Simulation summary

HSE06 ΔSCF on r²SCAN+rVV10 geometries run on bare amorphous Al2O3, Cl atom (in Cl3Hf; bonded to Hf; Cl-Hf 2.35 Å) of reacted HfCl4 (split into Cl3Hf (on Al and O) and Cl (on Al)), coverage 0.90 per nm² (remark: its lab check passed, but had no case like this; one small patch, and a learned potential made the glass; other products may be lower) finished: Cl 2p3/2 core-level binding energy (CLBE, from the surface's pre-adsorption vacuum level, aligned to one measured peak) = 205.00 eV
ωB97M-V//ωB97X-D3(BJ) run on gas-phase ion-pair process e⁻ + Si(SiH3)2 → Si(SiH3)⁺ + SiH3⁻ + e⁻ (remark: not checked against measurements) finished: reaction threshold energy from thermochemistry at 0 K = 8.78 eV
LAK on r²SCAN geometries run on amorphous InGaZnO4 generated with a cooling rate of 3 K/ps, O atom (bonded to 3 In and 1 Ga at 1.89 to 2.36 Å), defect-free, quenched sample 4 (remark: such values missed their lab check; a learned potential made the glass) finished: ¹⁷O NMR quadrupolar coupling parameter C_Q = 1.75 MHz
r²SCAN+rVV10//rev-vdW-DF2 run on dissociation of adsorbed Ta(CO)4 into adsorbed Ta(CO)3 and CO on the Si-terminated TaSi2(10-12) surface (remark: this method puts whole depositions too far uphill; the surface itself rearranges) finished: reaction energy relative to isolated adsorbed species, without coadsorbate interactions = -0.61 eV
PBE0-D3(BJ) on r²SCAN+rVV10 geometries run on amorphous Al2SiO5, one He atom, at one cell's lowest site, centred 2.63 Å from the nearest atom of the undisturbed glass, closest contact He to O 2.65 Å (remark: not checked against measurements; a learned potential made the glass) finished: gas insertion energy E_ins (w.r.t. the free gas, negative for binding) = -0.01 eV
r²SCAN run on YAG (Y3Al5O12) (Ia-3d), interstitial Cu finished: copper Bader net charge at a total defect charge of +2 = 1.07 e, copper Bader net charge at a total defect charge of +1 = 0.55 e
r²SCAN-D4//PBE0-D3(BJ) run on gas-phase reaction Mo(NEt2)5 → Mo(NHEt)(NEt2)4 + C2H4 (remark: not checked against measurements) finished: one-step enthalpy of the transition state relative to the reactants at 298 K = 251.9 kJ mol⁻¹
CCSD(T)//ωB97X-D3(BJ) run on Cl⁻ production by DEA to gas-phase TiClBr2 with TiBr2 as the neutral fragment (remark: not checked against measurements) finished: reaction threshold energy from thermochemistry at 0 K = 0.98 eV
r²SCAN on r²SCAN+rVV10 geometries run on bare Mo(110), reacted SiH2I2 (split into Si (on Mo), 2 × H (on Mo) and 2 × I (on Mo)), coverage 0.89 per nm² (remark: other products may be lower) finished: work function after adsorption = 4.33 eV
scalar-relativistic PBE0 run on an isolated pair of neutral Zr and Sn atoms, lowest electronic state found, head-on collision, by centre-of-mass energy (remark: not checked against measurements) finished: r_min at 1000 eV = 0.698 Å, r_min at 3000 eV = 0.4935 Å
LAK ΔSCF on r²SCAN geometries run on amorphous multicomponent oxide with In, Ga and Zn cations in a mole ratio of 10:1:1, In atom (with a share of the trapped electrons; neighbours O at 2.16, 2.22, 2.31 and 2.41 Å; nearest metal In at 3.19 Å; 1.85 Å from the defect) at an O vacancy (charge 0; the missing O was bonded to 3 In; nearest metals In at 1.9 Å, In at 2.0 Å, In at 2.3 Å, In at 3.5 Å and In at 3.8 Å) (remark: not checked against measurements; a learned potential made the glass; it may ionize in a larger cell) finished: In 3d XPS binding energy shift vs. the mean over In atoms in the defect-free film = -0.36 eV
RPBE//r²SCAN+rVV10 run on H-terminated Si(111) with one H per top-layer Si atom, etch step (*Si)2SiF2 + HF(g) + H2O(g) → (*Si)SiF3 + *SiH + H2O(g) (HF breaking the Si-Si back bond, with H2O as the proton's relay; once the site has reacted with 1 HF), 1.15 nm² cell (remark: not checked against measurements) finished: ΔE_co-ads of the two molecules prior to reaction (negative means binding) = -0.27 eV, overall reaction energy, separated reactants to separated products = -0.74 eV, reaction energy to the adsorbed products, referenced to the separated reactants, excluding desorption = -0.59 eV, energy to desorb the gaseous product = -0.15 eV
ωB97M-V/SMD//B3LYP-D4 with no outer waters run on [MoCl2(H2O)4]+ in aqueous media, octahedral, quartet finished: partial charge on Mo from IAO population analysis = 1.34 e, mean IAO charge of the coordinated chlorine atoms = -0.58 e, average H2O ligand charge (IAO) = 0.21 e, intrinsic atomic orbital (IAO) charge of the most positive hydrogen = 0.447 e, spin population ρ_s(Mo) = 2.82
CCSD(T)//ωB97X-D3(BJ) run on gaseous HCS, name: thioformyl radical (remark: not checked against measurements) finished: vertical IP = 8.23 eV, electron affinity E(optimized neutral) − E(optimized anion) = 0.88 eV, vertical detachment energy (VDE) of the anion = 1.25 eV
r²SCAN+rVV10 run on free-standing (101) slab of polar orthorhombic (Pca21) HfO2 with 8 cation layers, polar axis c, with 4 H2O taken up on each face per 36 Å² cell (remark: not checked against measurements; it may have no barrier to the lower form; only metastable) finished: mean Bader charge of H2O bound to no cations (at the polarization's negative face) = 0.00 e, mean bond distance to the cation for 1-coordinate H2O on the negatively polarised face = 2.22 Å, average Bader charge of H2O coordinated to 1 cation on the negatively polarized surface = -0.01 e
r²SCAN+rVV10 run on Ca-doped polar orthorhombic HfO2 (Pca2₁) with Ca on 3.12% of cation sites and charge-compensating vacancies on 1.56% of O sites, stress-free, one quasi-random Hf31CaO63 cell, uniform polarization reversal with the polar and spacer layers swapping roles finished: mean anion displacement relative to the cations = 0.545 Å, effective charge of an anion over its travel = -1.95 e
PBE0-D3(BJ)//ωB97X-D3(BJ) run on the gas-phase dissociation SiH2(SMe2) → SiH2 + Me2S (remark: not checked against measurements) finished: dissociation energy at 0 K = 1.31 eV
TASK run on Si₂Ge≡Si• defect at a HfO2/SiO2 dielectric on Si0.5Ge0.5(001) pseudomorphic to Si, 0.6 Å into the Si0.5Ge0.5 from interface 4, the lower (001) face of Si0.5Ge0.5 against SiO2 (remark: one site in one model; the same calculation in HSE06 failed its lab check on Si and SiC) finished: effective correlation energy U for defect charge q = 0 = 0.77 eV
PBEsol on r²SCAN+rVV10 geometries run on a free-standing (100) film of 6 cation layers cut from polar orthorhombic (Pca21) Hf0.5Zr0.5O2, polar axis c, Hf and Zr in alternate planes, with 1 NH3 taken up on each face per 26 Å² cell (remark: not checked against measurements) finished: γ_surf (mean of both faces, relative to the crystal and free NH3 at 0 K) = 0.76 J/m^2, E_rel w.r.t. monoclinic P21/c bulk and NH3(g) at 0 K = 256.4 meV per cation, E_rel of the parent crystal (reference: bulk monoclinic P21/c) = 55.2 meV per cation, adsorption energy per NH3 relative to the bare film (negative if favorable) = -1.250 eV
PBE0-D3(BJ) run on the gas-phase reaction IrHF5 → IrF4 + HF (remark: not checked against measurements) finished: ΔH(298 K) of reaction = -179.8 kJ mol⁻¹, reaction entropy at a temperature of 298 K and a pressure of 1 bar = 141 J/(mol K)
r²SCAN run on amorphous In-Zn mixed oxide with a molar In-to-Zn ratio of 1:1, O atom (bonded to 2 In and 2 Zn at 1.97 to 2.18 Å), defect-free, quenched sample 1 (remark: such values missed their lab check; a learned potential made the glass) finished: ¹⁷O NMR quadrupolar coupling parameter C_Q = -1.38 MHz, EFG asymmetry parameter η = 0.37
transition-state theory on r²SCAN+rVV10 run on phosphosilicate glass with one P to eight Si (modelled as Si32P4O74), one HCl molecule, at one cell's bottleneck, in a ring of 9 Si, 1 P and 10 O atoms, centred 2.23 Å from the nearest atom of the undisturbed glass, closest contact H to O 2.14 Å (remark: not checked against measurements; the glass is a bond-switching model; may hold only below about 10^5 Pa; for the intact gas, which may also react with the glass; uncertain by an order of magnitude or more; a real film may be far more permeable) finished: log₁₀[P/(mol m⁻¹ s⁻¹ Pa⁻¹)] (that cell, dilute gas, 25 °C) = -32.8
r²SCAN+rVV10 run on isolated Nb atom on a suspended pristine 1H-MoSe2 monolayer (remark: this method missed its lab check; a lower state that displaces an atom of the sheet isn't counted) finished: E_b at the lowest-energy site, relative to the free atom (positive = bound) = 3.22 eV, most favorable site energy measured from bulk niobium = 3.54 eV
r²SCAN+rVV10 run on Ga adatom on a free-standing 1T-HfS2 monolayer containing a single top-layer S vacancy, where it lands from above (remark: this method missed its lab check) finished: out-of-plane position relative to the sheet center plane = 2.63 Å